Calculated properties

| compound | space group | system | theory | bulk modulus [GPa] | experiment |
|---|---|---|---|---|---|
| Mg5Ga2 | #72 | - | PBE | 44 | - |
| NbCoP | #194 | - | r2SCAN | 228 | - |
| Te4O11F2 | C2 | - | r2SCAN | 122 | - |
| LuTiSi | #129 | - | r2SCAN | 102 | - |
| TlYbS2 | #166 | - | r2SCAN | 48 | - |
| HfZrB8 | Amm2 | - | r2SCAN | 244 | - |
| LaPdSb2 | P4/nmm | - | r2SCAN | 68 | - |
| Ni5Ge2B | #140 | - | PBE | 170 | - |
| GdPdAuIn | R-3m | - | r2SCAN | 94 | - |
| CsCrBr3 | C2/c | - | r2SCAN+U | 14 | - |
| La2Pt2SiAs | #164 | - | r2SCAN | 110 | - |
| EuRhSi | P4/nmm | - | r2SCAN | 72 | - |
| ThCl2F2 | #63 | - | r2SCAN+rVV10 | 38 | - |
| SrHgO2 | #194 | - | r2SCAN | 63 | - |
| TiNbRu2 | #166 | - | PBE | 224 | - |
| Rh3Te4 | #12 | - | PBE | 86 | - |
| TiB2 | Cmmm | - | r2SCAN | 266 | TiB2 (P6/mmm): bulk modulus 244 GPa |
| BiInO3 | Pna21 | - | r2SCAN+rVV10 | 111 | - |
| KNaAs2Te2O12 | #3 | - | r2SCAN+rVV10 | 71 | - |
| Pa2InGe2 | P4/mbm | - | r2SCAN | 91 | - |
| LiThAs | #139 | - | r2SCAN | 64 | - |
| CrTiTaO6 | #8 | - | r2SCAN | 216 | - |
| Nb4AuCd | #65 | - | r2SCAN | 160 | - |
| Ta2Ni | #70 | - | PBE | 216 | - |
| Co2Si | Pnma | - | r2SCAN | 237 | - |
| Li2CaPb | #225 | - | r2SCAN+rVV10 | 34 | - |
| RbLiHfTe3 | #11 | - | r2SCAN+rVV10 | 25 | - |
| TlAlCr2O8 | C2/m | - | r2SCAN+rVV10 | 40 | - |
| RhPtSi | #62 | non-spin-polarized | r2SCAN | 233 | - |
| BaLaAuTe3 | Cmcm | - | r2SCAN+rVV10 | 39 | - |
| Tl3SbSe3 | #160 | - | r2SCAN+rVV10 | 23 | - |
| RbAuBr2 | #62 | - | r2SCAN+rVV10 | 14 | - |